{"formula": "otherwise hydrogen-covered 4H-SiC(11-20)", "case": "reaction SiF4(g) → SiF3* + F* (dissociative adsorption; SiF3 goes to the C atom and F to the Si atom) at two bonded surface atoms (bare Si and bare C), surface supercell of 1.07 nm²", "xc": "HSE06-D3(BJ)//r²SCAN+rVV10", "remark": "r2SCAN+rVV10 missed its lab check on barriers", "ΔE‡ (from the adsorbed state) [eV]": 0.14, "ETS relative to separated reactants [eV]": -0.25, "reverse reaction barrier [eV]": 2.61, "ΔE‡_overall, largest rise from any state to a subsequent one [eV]": 0.14}
{"formula": "Si0.5Ge0.5(001) 2×1, H-covered, strained to Si, −2.0%", "case": "reaction PH3(g) + H* → PH2* + H2(g) (exchange with a surface group; the two bonds swap partners) at a surface Si atom, surface supercell of 2.36 nm²", "xc": "rev-vdW-DF2//r²SCAN+rVV10", "remark": "not checked against measurements; one random arrangement of the alloy", "ΔE‡ (from the adsorbed state) [eV]": 2.03, "ETS relative to separated reactants [eV]": 1.81, "energy barrier of the reverse surface reaction, from adsorbed products [eV]": 2.16, "ΔE‡_overall, largest rise from any state to a subsequent one, desorption step included [eV]": 2.03}
{"formula": "clean NiO(100) surface", "case": "etch step *Ni + *OH + HCl(g) → *Ni-Cl + H2O(g) (HCl turning OH into H2O; once the site has reacted with 1 HCl), cell area 1.38 nm²", "xc": "RPBE//r²SCAN+rVV10", "remark": "not checked against measurements; a barrierless path may exist; no Hubbard U", "barrier height measured from the adsorbed state [eV]": 0.44, "transition state energy with respect to the separated reactants [eV]": 0.42, "transition-state energy relative to the adsorbed products [eV]": 0.25}
{"formula": "bare Ir(111) surface", "case": "reaction MoO2Cl2 → MoOCl2* + O* (dissociative adsorption), surface supercell of 1.02 nm²", "xc": "rev-vdW-DF2//r²SCAN+rVV10", "remark": "r2SCAN+rVV10 missed its lab check on barriers; a lower path may exist", "ΔE‡ (from the adsorbed state) [eV]": 0.19, "ETS relative to separated reactants [eV]": -0.82, "reverse reaction barrier [eV]": 0.21, "ΔE‡_overall, largest rise from any state to a subsequent one [eV]": 0.19}
{"formula": "Si(110) with a single fluorine atom chemisorbed on each first-layer silicon atom", "case": "etch step (*Si)(*SiF)2SiF + HF(g) → (*SiF)2SiF2 + *SiH (HF breaking the Si-Si back bond), in-plane cell area of 1.25 nm²", "xc": "HSE06-D3(BJ)//r²SCAN+rVV10 with a ωB97M-V cluster correction", "remark": "r2SCAN+rVV10 missed its lab check on barriers", "barrier height ΔE‡ above the adsorbed pre-reaction complex [eV]": 1.67, "TS energy relative to isolated reactants [eV]": 1.50, "activation energy of the reverse reaction [eV]": 2.31, "effective activation energy Ea,eff (greatest rise from any state to any later state) [eV]": 1.67}
{"formula": "clean TiN(100) surface", "case": "reaction Ru(dmbd)(CO)3 → Ru(CO)3* + dmbd* (Ru(dmbd)(CO)3 = tricarbonyl(2,3-dimethylbutadiene)ruthenium) at a full inhibitor layer of butanethiol (bound by BuSH → C4H9S* + ½ H2; 5.6 per nm²), less one molecule per cell,, supercell area of 1.78 nm²", "xc": "rev-vdW-DF2//r²SCAN+rVV10", "remark": "not checked against measurements; from a constrained structure, not a true saddle; its electronic state is in doubt; the inhibitors move aside, over an unknown barrier; the reference layer relaxed to a lower form", "barrier height measured from the adsorbed state [eV]": 5.08}
{"formula": "glassy SiO2", "case": "reaction Si-O + NH3 → Si-NH2 + H-O of one molecule with one Si-O bond, one typical bond, r = 1.63 Å, θ(Si–O–Si) = 126°, nearest neighbors of attacked Si: 4 O, of leaving O: 2 Si", "xc": "PBE0-D3(BJ) on r²SCAN+rVV10 geometries", "remark": "barely checked against measurements; a learned potential made the glass; other bonds change too; probably about 0.2 eV too low, to judge by coupled cluster on molecules; includes the molecule's move from another atom, where it may react more easily", "barrier height from the molecule's lowest-energy configuration adjacent to the bond [eV]": 2.09}
{"formula": "clean Si(001)-2×1, with one As atom in the nearest like top site that isn't bonded to the site", "case": "reaction SiH3CH3(g) → SiH2CH3* + H* (dissociative adsorption) at the two atoms of one dimer (bare Si and bare Si), 2.36 nm² cell", "xc": "HSE06-D3(BJ)//r²SCAN+rVV10", "remark": "r2SCAN+rVV10 missed its lab check on barriers", "ΔE‡ (from the adsorbed state) [eV]": 0.26, "ETS relative to separated reactants [eV]": -0.38, "reverse reaction barrier [eV]": 2.09}
{"formula": "clean Ge(001)-2×1, strained by −1.5% in its plane", "case": "reaction SiH2Cl2(g) → SiHCl2* + H* (dissociative adsorption) at the two atoms of one dimer (bare Ge and bare Ge), 2.48 nm² cell", "xc": "r²SCAN+rVV10", "remark": "this method missed its lab check on barriers", "ΔE‡ (from the adsorbed state) [eV]": 0.52, "ETS relative to separated reactants [eV]": 0.09, "reverse reaction barrier [eV]": 1.76, "ΔE‡_overall, largest rise from any state to a subsequent one [eV]": 0.52}
{"formula": "hydroxylated ZrO2(-111) in the monoclinic phase, with 4.5 bridging OH/nm²", "case": "reaction O-H* + HfCp2Me2 → O-Hf(C5H5)2Me* + CH4 (HfCp2Me2 = bis(cyclopentadienyl)dimethylhafnium), supercell area of 1.33 nm²", "xc": "rev-vdW-DF2//r²SCAN+rVV10", "remark": "r2SCAN+rVV10 missed its lab check on barriers; includes a rearrangement of the surface", "barrier height measured from the adsorbed state [eV]": 0.45}
{"formula": "OH-terminated amorphous Al2O3 (7.2 OH nm⁻²)", "case": "reaction O-H* + SiMe2(tBu)(NMe2) → O-SiMe2(tBu)* + HNMe2 (SiMe2(tBu)(NMe2) = (tert-butyl)(dimethylamino)dimethylsilane), supercell area of 1.11 nm²", "xc": "HSE06-D3(BJ)//r²SCAN+rVV10", "remark": "r2SCAN+rVV10 missed its lab check on barriers; one patch of a glass that a learned potential made; the saddle may be that of another motion; the slab has a lower form", "barrier height measured from the adsorbed state [eV]": 1.31, "ETS relative to the separated reactants [eV]": 0.15}
{"formula": "beta-Si3N4 (0001) surface bearing 6.0 NH2 and 6.0 NH per nm²", "case": "etch step (*N)2SiF2 + Cl2(g) → (*N)SiClF2 + *NCl (Cl2 breaking the Si-N back bond; once the site has reacted with 1 HF; the site also has a dative bond to *NH2), cell area 1.50 nm²", "xc": "r²SCAN+rVV10", "remark": "this method missed its lab check on barriers; a higher saddle may lie on the way; a lower path may exist", "barrier height measured from the adsorbed state [eV]": 1.46, "transition state energy with respect to the separated reactants [eV]": 0.86, "reverse barrier from an intermediate [eV]": 1.05, "max_(i<j) (Ej − Ei) along the reaction path [eV]": 1.46}